tetragonal Ga2 Li2 Sr1 [#139] ((001)-plane biaxial strain: +3%) was studied in PET-OMat-S (machine-learned potential), where its volume equals 23.4 Å³ per atom. Within SCAN, rhombohedral C4 Ge1 Sn5 [#160] is found to have a density of states within about 0.2 eV of the Fermi level of 0.296 states/eV per atom. Within DFT-PBE, monoclinic In1 N7 Sc6 [#12] (shear strain of +2.25% between the [010] and [100] directions) is found to have a computed band gap of 0.57 eV. trigonal F2 N1 Na4 P1 [#156] was studied in DFT-PBE, where its volume equals 17.0 Å³ per atom. Within DFT-PBEsol, trigonal Co3 Fe2 Pd1 [#156] is found to have a volume of 11.6 Å³ per atom. Within PBE+D3(BJ), trigonal Mo1 S3 Se1 W1 [#156] ((0001)-plane biaxial strain: -0.8%) is found to have an energy relative to the unstrained cell of 2.157 meV/atom and a mean in-plane stress, positive in tension of -2.276 GPa. trigonal Ba1 Bi2 Mg2 [#164] (+2.4% axial strain in the [0001] direction) was studied in DFT (LDA), where its lowest optical phonon at the zone centre (negative if imaginary) equals 51.47 cm⁻¹. cubic In6 Ir1 O8 Sn2 [#225] was studied in SevenNet-0 (machine-learned potential), where its formation energy equals -1.28 eV per atom.